Calculated properties

Formula, Space group, Method, Calculated band gap [eV]
CsK3As2O5, "Cm, monoclinic", DFT (r2SCAN), 3.55